DFT results

According to harmonic transition-state theory on RPBE//rev-vdW-DF2, the reaction N2O* → N2* + O* on Ir(111) precovered with 2.9 PF3 per nm² (1.03 nm² cell) has a log10 of the site-normalized backward rate constant in s⁻¹ at unit coverages, 300 °C of -7.9 and a log10 of the reactive sticking coefficient at 300 °C, neglecting site blocking by the layer of -7.2.
According to r²SCAN+rVV10, a bilayer of WSSe (S-W-Se from the bottom) on WSSe (Se-W-S from the bottom) in AbA BcB stacking (at -2% biaxial strain, sites lettered from the bottom, anions in capitals) (remark: not checked against measurements) has an E_VBM(Γ) − E_vac (top side) of -4.908 eV, a share of the VBM partial charge density in layer 1 from the bottom of 48 %, a share of the VBM partial charge density in layer 2 from the bottom of 52 %, a CBM at 0.53 of Γ→K vs. vacuum (top surface) of -3.502 eV, a fraction of the CBM probability density in layer 1 from the bottom of 60 % and a fraction of the CBM probability density in layer 2 from the bottom of 40 %.
According to HSE06 ΔSCF on r²SCAN+rVV10 geometries, a surface Al atom (bonded to 3 N, and to F of the adsorbate; 1.8 Å below the adsorbate-free surface's top heavy atom; one of 2 alike) beside intact adsorbed WF6 on F-covered AlN(0001) (3 F per 4 topmost Al) (adsorbed at an areal density of 1.00/nm²) (remark: its lab check passed, but had no case like this; the slab has an unscreened polarization field; the slab's own field lowers the top's lines by roughly 0.55 eV against the substrate's; a bond of the surface opens) has an Al 2p3/2 binding energy shift relative to the substrate peak of 0.53 eV.
At the HSE06 level, Zn on Hf's site near the interface of amorphous HfO2 on amorphous InGa3Zn2O8 (0.9 Å into the amorphous HfO2 from interface 2, at a site bonded to 6 O) (remark: one site in one model; a metastable level; includes a wider rearrangement of the stack; involves a charge at which the stack's own anions bond to each other; not converged with the cell's size; this method missed its lab check) shows an Et − Ev (+2/+1), a-InGa3Zn2O8 of 1.10 eV, a trap depth below the conduction band of amorphous InGa3Zn2O8, +2/+1 transition of 1.76 eV, an Et − Ev (+2/+1), a-HfO2 of 1.03 eV and a trap depth below the conduction band of amorphous HfO2, +2/+1 transition of 4.53 eV.
At the HSE06 on r²SCAN geometries level, a Ga atom (bonded to 5 O; 3.75 Å from the defect) at an O vacancy holding one H (charge -1; as H on metal; the missing O was bonded to 2 In and 1 Ga; nearest metals Ga at 1.9 Å, In at 2.3 Å, In at 2.3 Å, In at 3.3 Å and In at 3.5 Å) in amorphous In-Ga-Zn oxide (In:Ga:Zn = 3:2:1) (remark: such values missed their lab check; a learned potential made the glass; it may ionize in a larger cell; metals trap two of the electrons, and in HSE06 such forms are almost never as stable as charge +1; the sign means little, as η is near 1) shows a quadrupole interaction constant C_Q of the ⁷¹Ga nucleus of 16.3 MHz.
At the GGA-PBEsol level, one Cr adatom at the A step of Pd(111), the step with a square microfacet (remark: the same calculation in r2SCAN+rVV10 missed its lab check on metal adatoms) shows an atomic adsorption energy at the ascending step edge, relative to the free atom (negative if bound) of -4.384 eV.
At the LAK on r²SCAN geometries level, an O atom (bonded to 3 In and 2 Zn; 3.30 Å from the defect) at an O vacancy holding two H (charge +2; as one H on metal and a hydroxyl; the missing O was bonded to 3 In; nearest metals In at 1.9 Å, In at 2.3 Å, In at 2.7 Å, Zn at 3.3 Å and Zn at 3.4 Å) in amorphous oxide of In and Zn in the atomic ratio 1:1 (remark: such values missed their lab check; a learned potential made the glass; includes a lasting rearrangement of the glass; the sign means little, as η is near 1) shows a ¹⁷O NMR quadrupolar coupling parameter C_Q of -0.75 MHz.
According to ωB97X-D3(BJ), the transition state of the gas-phase silylation Pt(CH3)2(cod) + SiH2Cl2 → Pt(SiHCl2)(CH3)(cod) + CH4 (singlet path, step 2 of 2; cod: 1,5-cyclooctadiene) has a H–C distance (bond formed in the reaction) of 1.58 Å and a Mayer bond order of the H–C bond formed in the reaction of 0.38.